{"compound": "chlorinated monoclinic HfO2(-111), with 2.3 terminal Cl and 6.9 bridging Cl per nm²", "system": "one impact of a neutral 15 eV Ar atom, incident along the normal, aimed at a point 0.1 Å from the highest atom, which is Cl, on a line that passes 0.07 Å from Cl 2.1 Å above the top and 0.70 Å from Hf 0.2 Å below the top, slab at 0 K, at the moment of the greatest force on the projectile", "method": "RPBE on r2SCAN geometries", "remark": "not checked against measurements; one trajectory, not a mean", "potential energy (relative to the slab at rest and the projectile far away) [eV]": 8.10}
{"compound": "anatase TiO2", "space_group": "I41/amd", "system": "F on O's site next to Y on Ti's site, charge +1, spin 1/2, about C2v symmetry, nucleus: Y with 5 O at 2.14 to 2.33 Å and 1 F at 2.22 Å, part of the defect, 2.33 Å from the atom with the most spin", "method": "DD-PBE0 on HSE06 geometries", "remark": "a lower, rearranged state exists", "net spin on the atom (in its Voronoi cell) [electrons]": -0.002}
{"compound": "SiH2Cl2 adsorbed on Si-terminated MnP-type RhSi(011) (axes b < a < c) precovered with 4.4 CH2CHCH2 per nm²", "system": "cell cross-section 1.58 nm^2", "method": "RPBE//rev-vdW-DF2", "remark": "the same calculation in rev-vdW-DF2 missed its lab check on clean surfaces; an adsorbed state may be short-lived", "change in adsorption energy from the clean surface (positive if weaker) [eV]": -0.05}
{"compound": "amorphous phase of In-Ga-Zn-O with 3:1:1 cation stoichiometry", "system": "O atom (bonded to 2 In and 2 Zn; to 1 In and 2 Zn without the defect; 3.27 Å from the defect) at an O vacancy (charge 0; the missing O was bonded to 2 In and 2 Zn; nearest metals Zn at 1.5 Å, In at 1.9 Å, In at 2.3 Å, Zn at 2.3 Å and Zn at 3.5 Å)", "method": "LAK on r2SCAN geometries", "remark": "such values missed their lab check; a learned potential made the glass; it may ionize in a larger cell", "quadrupole coupling C_Q of ¹⁷O [MHz]": 3.41}
{"compound": "O/Al(111) at a coverage of 21.8 atoms/nm²", "system": "recoil ejection of O from the surface, O recoil perpendicular to and away from the surface, outermost site, 3 O–Al surface bonds, cell area 0.83 nm², 0 K", "method": "r2SCAN molecular dynamics", "remark": "this method missed its lab check on differences between elements' cohesive energies; from the kinematics of one elastic head-on hit from behind, so not a sputtering threshold", "minimum He ion energy to give the threshold recoil [eV]": 18.4, "minimum Ne ion energy to give the threshold recoil [eV]": 11.9, "minimum Ar ion energy to give the threshold recoil [eV]": 14.4, "minimum Kr ion energy to give the threshold recoil [eV]": 21.9, "minimum Xe ion energy to give the threshold recoil [eV]": 30.4, "minimum electron energy to give the threshold recoil [keV]": 79.7}
{"compound": "amorphous SiO2 surface with 4.1 OH groups per square nanometer", "system": "reaction O-H* + O-Y(MeCp)2* → (O)2Y(MeCp)* + MeCpH (later ligand exchange; following O-H* + Y(MeCp)3 → O-Y(MeCp)2* + MeCpH; the grafted Y is bonded to one O and one OH of the surface), slab area 1.45 nm² per cell", "method": "r2SCAN+rVV10", "remark": "one patch of a glass that a learned potential made", "zero-point correction to the activation barrier (from the start of the path) [eV]": -0.10, "zero-point correction to the reaction energy (to the separated products) [eV]": -0.04}
{"compound": "SiH2I2 adsorbed on Si-terminated tetragonal WSi2(112) precovered with 4.8 CH3 per nm²", "system": "cell cross-section 1.24 nm^2", "method": "rev-vdW-DF2", "remark": "this method missed its lab check on clean surfaces", "adsorption energy (negative if bound) [eV]": -0.33, "change in adsorption energy from the clean surface (positive if weaker) [eV]": 0.30}
{"compound": "hydroxylated α-Al2O3(0001), with 15.3 bridging OH per nm²", "system": "reaction O-H* + O-AlBr2* → (O)2AlBr* + HBr (later ligand exchange; following O-H* + AlBr3 → O-AlBr2* + HBr; the grafted Al is bonded to one O and two OH of the surface), 1.37 nm² cell", "method": "RPBE//r2SCAN+rVV10", "remark": "r2SCAN+rVV10 missed its lab check on barriers", "activation barrier [eV]": 0.43, "reverse barrier (largest rise from a minimum to a saddle) [eV]": 0.26, "overall barrier (largest rise from any state to a later one, desorption included) [eV]": 0.43}
{"compound": "Pb-doped 3C-SiC (F-43m) with 3.12% of the Si sites substituted (1.5×10²¹ cm⁻³)", "system": "neutral dopants arranged periodically, fixed undoped r2SCAN cell, without spin-orbit interaction", "method": "TASK on r2SCAN geometries", "remark": "not checked against measurements", "shift on doping of the lowest level into which the valence band edge splits [eV]": -0.679, "spectral weight of the lowest level into which the valence band edge splits [%]": 10, "shift on doping of the second-lowest level into which the valence band edge splits [eV]": 0.058, "spectral weight of the second-lowest level into which the valence band edge splits [%]": 86}
{"compound": "reaction Al(N(CH3)2)* → Al* + N(CH3)2* on Al/Rh-terminated RhAl(110) precovered with 5.9 P per nm²", "system": "cell cross-section 1.01 nm^2", "method": "RPBE//rev-vdW-DF2", "remark": "this method puts whole depositions too far uphill; the surface itself rearranges", "reaction energy (each species adsorbed separately) [eV]": 0.99}
{"compound": "Hf0.5Zr0.5O2 (polar orthorhombic, No. 29) doped with Sc on 3.12% of cation sites and F on 1.56% of anion sites", "system": "unstressed, one Zr16Hf15ScO63F SQS, uniform polarization inversion, SA-type oxygen displacement across the cation planes, Pbcm structure on the path", "method": "DFT-LDA", "remark": "not checked against measurements", "switching barrier [meV per formula unit]": 144.2, "energy of the reversed state relative to the start, with the dopants left in place [meV per formula unit]": 0.4, "spontaneous polarization (half the charge switched along c) [μC/cm²]": 65.9}
{"compound": "cubic yttria", "space_group": "Ia-3, No. 206", "system": "Ge(Y)-V(O) pair, defect charge -1, Y site with CN = 6, host d(Y–O) = 2.25–2.33 Å", "method": "DFT (r2SCAN)", "Bader charge of O (one atom 2.3 Å from the defect's centre) [e]": -1.40, "Bader charge of O (one atom 2.4 Å from the defect's centre) [e]": -1.40, "Bader charge of O (mean over 2 atoms 2.9 Å from the defect's centre) [e]": -1.44, "Bader charge of Y (one atom 3.0 Å from the defect's centre) [e]": 2.08, "Bader charge of Y (mean over 2 atoms 3.1 Å from the defect's centre) [e]": 2.13, "Bader charge of O (one atom 3.4 Å from the defect's centre) [e]": -1.47}
{"compound": "amorphous phase of In-Ga-Zn-O with 3:2:1 cation stoichiometry", "system": "O atom (bonded to 2 In and 1 Ga at 1.82 to 2.10 Å), quenched sample no. 8, free of defects", "method": "LAK on r2SCAN geometries", "remark": "such values missed their lab check; a learned potential made the glass", "quadrupole coupling C_Q of ¹⁷O [MHz]": 3.87}
{"compound": "CuCl(110)", "system": "reaction Cu(N2H4)2* + Cl* → Cu vacancy + CuCl(N2H4)2(g) at a top Cu atom (originally bonded to 3 Cl), 1.60 nm² cell", "method": "ωB97M-V//r2SCAN+rVV10", "remark": "not checked against measurements; the whole slab distorted, so it may not be the real surface", "desorption energy of the etch product [eV]": 2.44}
{"compound": "tungsten diselenide", "system": "lattice W atom given an initial recoil energy, 2H, PKA with 6 Se neighbours, 150 atoms, T = 0 K, r2SCAN+rVV10 lattice, direction [-1 0.5 0.5 0.29], 24° from the closest bond vector, passing 1.0 Å from the Se atom 2.3 Å ahead, one run with E_PKA = 35.7 eV", "method": "r2SCAN molecular dynamics", "distance of the struck atom from its site (at 1056.88 fs) [Å]": 5.30, "distance of the struck atom from its site (at 1589.38 fs) [Å]": 3.42}
{"compound": "antipolar o-Hf0.5Zr0.5O2 (Pbca) with 12.5% Eu cation substitution compensated by 3.12% vacancies on the O sublattice", "system": "zero stress, one Hf14Zr14Eu4O62 special quasirandom structure (SQS)", "method": "HSE06 on r2SCAN+rVV10 geometries", "remark": "not checked against measurements", "energy relative to the polar Pca21 phase [meV per formula unit]": 1.7}
{"compound": "β-silicon nitride", "system": "P(Si)-O(i) pair, total magnetic moment 1 μB for q = 0 and 0 μB for q = -1", "method": "HISS", "remark": "it has rearranged away from the named sites; such values missed their lab check", "vertical emission energy if radiative (electron capture at charge 0) [eV]": 3.39, "vertical photoionization energy (electron release from charge -1) [eV]": 5.43, "vertical emission energy if radiative (hole capture at charge -1) [eV]": 1.20, "vertical photoionization energy (hole release from charge 0) [eV]": 3.23}
{"compound": "molybdenum (100) surface, bare before adsorption, with 15.2 × 10¹⁴ Br atoms/cm² adsorbed", "system": "reaction 1/2 Br2(g) → Br(surface), 0.79 nm^2 surface supercell", "method": "rev-vdW-DF2//r2SCAN+rVV10", "remark": "r2SCAN+rVV10 missed its lab check; a rebuilt layer, which a real surface needn't reach; r2SCAN+rVV10's magnetism here may be an artefact", "mean reaction energy (from zero up to this coverage) [eV]": -1.77, "mean reaction energy (from 10.1 per nm² up to this coverage) [eV]": -0.46}
{"compound": "reaction Rh(acac)(cod)* → Rh(acac)* + cod* on Rh(211) precovered with 5.6 Al per nm²", "system": "1.78 nm² cell, acac: acetylacetonate, cod: 1,5-cyclooctadiene", "method": "optB88-vdW//rev-vdW-DF2", "remark": "the same calculation in rev-vdW-DF2 missed its lab check on clean surfaces' barriers", "energy of the transition state relative to the gas-phase reactant [eV]": -2.52}
{"compound": "Fe-doped 2H-MoS2 (P63/mmc) with 4.17% of Mo sites substituted (7.7×10²⁰ cm⁻³)", "system": "3D bulk layered phase, charge-neutral ordered dopants, undoped r2SCAN+rVV10 cell, mm2 dopant site, no spin-orbit", "method": "TASK on r2SCAN+rVV10 geometries", "remark": "not checked against measurements; another form is close in energy, and other methods may prefer it", "theoretical mean energy of the majority-spin Fe d level in the gap (above the valence band edge) [eV]": 0.40, "theoretical bottom of the majority-spin Fe d level in the gap (above the valence band edge) [eV]": 0.30, "theoretical top of the majority-spin Fe d level in the gap (above the valence band edge) [eV]": 0.50, "filling of the majority-spin Fe d level in the gap [%]": 0.0, "share on Fe of the majority-spin Fe d level in the gap [%]": 38}
{"compound": "monoclinic zirconium dioxide", "space_group": "P2_1/c, No. 14", "system": "La(Zr)-Nb(Zr) pair, ground-state configuration in each charge state", "method": "DD-r2SCAN", "remark": "the supercell may bias an open shell's anisotropy; not checked against measurements", "lowest principal value of the elastic dipole (positive if it expands the crystal) (charge -1, Fermi level at the valence band top) [eV]": 8.7, "middle principal value of the elastic dipole (positive if it expands the crystal) (charge -1, Fermi level at the valence band top) [eV]": 15.5, "highest principal value of the elastic dipole (positive if it expands the crystal) (charge -1, Fermi level at the valence band top) [eV]": 20.3}
{"compound": "KTO", "space_group": "Pm-3m, No. 221", "system": "cleavage fracture on (100) planes, cubic perovskite, interplanar spacing 2.00 Å at the cleavage plane, asymmetric termination with K+O on one face and Ta+O on the other", "method": "DFT (r2SCAN)", "remark": "may depend on the slab's thickness", "rigid separation energy (rigidly separated, far apart) [J/m²]": 3.964}
{"compound": "perovskite-type BaTiO3 in which cadmium replaces 1 of the barium atoms in 8 formula units", "system": "stress-free, space group Cm, pseudocubic axes a ≤ b ≤ c", "method": "PBEsol on r2SCAN+rVV10 geometries", "remark": "not checked against measurements; functionals give different space groups", "mean Born effective charge of Ti along a [e]": 6.75, "mean Born effective charge of Ti along b [e]": 6.75, "mean Born effective charge of Ti along c [e]": 5.46, "mean Born effective charge of O along a [e]": -3.17, "mean Born effective charge of O along b [e]": -3.17, "mean Born effective charge of O along c [e]": -2.77}
{"compound": "the gas-phase dissociative ionization e⁻ + VCpF → VF⁺ + Cp + 2 e⁻", "method": "PBE0-D3(BJ)//ωB97X-D3(BJ)", "remark": "not checked against measurements", "thermochemical threshold energy at 0 K [eV]": 11.99}
{"compound": "aqueous Zr-O scission with F⁻ as the etching species (Zr(OH)3-OZr(OH)3 cluster for ZrO2)", "system": "1 additional explicit water molecule(s), 1 M etchant, pathway starting with coordination of the new group to the metal", "method": "r2SCAN-D4/SMD//B3LYP-D4", "remark": "this method missed its lab check; the metal has fewer neighbors than in many solids, so may react far more easily than its film; the metal may hold too few waters; with so few waters the barrier may be far off; ωB97M-V's barriers on metals are below measured ones; forms with a further bridge, which can be much lower, were left out", "Gibbs energy barrier at 25 °C (largest rise from the reactants or any minimum reached first) [kJ/mol]": 58.1, "log10 of the Eyring rate per bond in s⁻¹ (25 °C, 1 mol/L of etchant)": 2.6}
{"compound": "V_O+H near the SiO2/4H-SiC polar-face interfaces", "system": "in a-SiO2 5.0 Å from interface 1, the Si-face 4H-SiC(0001)/a-SiO2 interface", "method": "hybrid DFT (HSE06)", "remark": "one site in one model; a metastable level; the passivant doesn't stay bonded at the defect; its depth differs with its charge; this method missed its lab check", "transition level above valence band of 4H-SiC (+3/+2) [eV]": 0.30}
{"compound": "silicon", "space_group": "Fd-3m, No. 227", "system": "selenium on the silicon site at the undissociated 60° dislocation, Burgers vector 1/2⟨110⟩, line along ⟨110⟩, glide plane (111), core structure: glide set, with a 5/7 ring and its core atoms paired along the line, one defect per 15.4 Å of line", "method": "HSE06 on r2SCAN geometries", "remark": "not checked against measurements", "most stable charge state (at the core, Fermi level at mid-gap) [e]": 0.00, "most stable charge state (in the bulk, Fermi level at mid-gap) [e]": 1, "transition level above the bulk valence band (+2/+1, in the bulk) [eV]": 0.56, "transition level above the bulk valence band (+1/0, in the bulk) [eV]": 0.92}
{"compound": "MgZn3Se4", "space_group": "P-43m, No. 215", "system": "vanadium-on-Mg substitution, ordered alloy", "method": "hybrid DFT (HSE06)", "remark": "less sure for a partly filled d or f shell; the host's gap may be too narrow; this method missed its lab check", "transition level above valence band (+1/0) [eV]": 1.48, "transition level below conduction band (+1/0) [eV]": 1.16}
{"compound": "scandium trialuminide", "space_group": "Pm-3m, No. 221", "system": "L1_2 structure, uniaxial compression along [110], all other stress components relaxed", "method": "DFT (PBEsol)", "true compressive stress (at 12% compressive strain) [GPa]": 38.3, "true compressive stress (at 14% compressive strain) [GPa]": 48.8, "true compressive stress (at 16% compressive strain) [GPa]": 61.7}
{"compound": "HZO", "space_group": "Pc, No. 7", "system": "N(O)-Ta(Hf) pair, polar orthorhombic phase, Hf and Zr in alternate (001) planes, charge +1, spin 1/2, on the O site with 2 Hf and 1 Zr at a mean 2.11 Å, about C1 symmetry, nucleus: Hf with 6 O at 2.03 to 2.24 Å and 1 N at 2.25 Å, 2.25 Å from the atom with the most spin", "method": "DD-PBE0 on HSE06 geometries", "remark": "hardly checked against measurements for such a metal; this charge is never the stable one; the isotropic part lacks core polarization", "isotropic ¹⁷⁷Hf hyperfine coupling a [MHz]": -15.1, "axial ¹⁷⁷Hf hyperfine coupling b (A∥ = a + 2b) [MHz]": -0.57}
{"compound": "reaction Cu(P(CH3)3)(acac)* → Cu(CH3C(O)CHC(CH2)O)(P(CH3)3)* + H* on Al-terminated θ-CuAl2(001) precovered with 5.5 C2H5 per nm²", "system": "1.83 nm² cell, acac: acetylacetonate", "method": "harmonic transition-state theory on RPBE//rev-vdW-DF2", "remark": "the surface itself rearranges; the layer rearranges into a higher form than its reference, and a lower one may exist; may be too fast, as any rise to the separated fragments isn't counted", "log10 of the reaction probability per collision from the gas (300 °C, if the layer doesn't block it)": -49.8}
{"compound": "the aqueous cleavage of the Si-O bond of Si(OH)2F-OH by HF with HCl", "system": "3 further explicit waters, etchant at 1 mol/L, its parts already together, associative path", "method": "PBE0-D3(BJ)/SMD//B3LYP-D4", "remark": "this method missed its lab check", "Gibbs energy of the reactant complex relative to the separated reactants (25 °C) [kJ/mol]": 10.6, "Gibbs energy of the first transition state relative to the separated reactants (Si-F forms and H transfer, 25 °C) [kJ/mol]": 46.4, "Gibbs energy of the first intermediate relative to the separated reactants (adduct, 25 °C) [kJ/mol]": 26.1, "Gibbs energy of the second intermediate relative to the separated reactants (adduct, 25 °C) [kJ/mol]": 14.6, "Gibbs energy of the third transition state relative to the separated reactants (Si-O breaks, 25 °C) [kJ/mol]": 19.8, "Gibbs energy of the product complex relative to the separated reactants (25 °C) [kJ/mol]": -9.1}